First-principles data

With HSE, we obtain for V substituting for Y in CaY2O4 (Cmcm) (1 in 8) a theoretical largest spacing between adjacent energy levels near the Fermi level of 3.174 eV, a theoretical energy gap between occupied and unoccupied states of 3.174 eV, a cell spin magnetic moment of 2 μB and a largest atomic spin magnetic moment of 1.628 μB.